First-principles data

compound; symmetry; functional; remark; enthalpy of formation [eV atom⁻¹]
Hf2N; P42/mnm; PBEsol; -; -1.41
Cs2Cd3As2Se; P6/mmm; PBE; -; 0.03
Sr2HfTiO6; I4/m; PBE; -; -3.29
Mg4SnSe4Te; R3m; PET-OMat-S (machine-learned potential); -; -0.98
LuSBr; Pmmn; PBEsol; doubtful: it includes the strain energy of another functional's geometry; -2.05
CdZnIn4O8; F-43m; PBE; doubtful: it includes the strain energy of another functional's geometry; -1.45
TiSiC2; P3m1; PBEsol; -; -0.14
ScTaO4; Cmmm; LAK; -; -3.53
HfTi2NbO8; Imm2; r2SCAN+rVV10; doubtful: it includes the strain energy of another functional's geometry; -3.40
MoNi3Ge2Si2; Pm; PBEsol; doubtful: it includes the strain energy of another functional's geometry; -0.30
YScN2; P4/mmm; PW91; -; -1.80
MnInFeO4; Imma; PBE+U; -; -1.90
LiAgCuTe2; C2/m; PBEsol; -; -0.07
Sc4C2Ge; R3m; LDA; -; -0.20
Nb4AlC3 MAX phase; -; PET-OMat-S (machine-learned potential); -; -0.55
Cd2In3ScO8; R-3m; MACE-MPA-0 (machine-learned potential); -; -1.94
MgSnS2; P4mm; rev-vdW-DF2; -; -0.80
Cu4Sn2SiGeO12; R3; MACE-MPA-0 (machine-learned potential); -; -1.36
NiCoIn; P63/mmc; PBE; -; 0.20
SnScSbS4; I-4m2; PET-OMAD-S (machine-learned potential); -; -0.84
WTiSe2Te2; P3m1; vdW-DF2; doubtful: it includes the strain energy of another functional's geometry; -0.38
Sc2InAl2N5; R-3m; PET-MAD-S 1.6+D3(BJ) (machine-learned potential); -; -1.47
CaPbZr2O6; Amm2; BLYP; doubtful: it includes the strain energy of another functional's geometry; -3.04
Sc3In2GaN6; C2/m; PET-OMAD-S (machine-learned potential); -; -0.95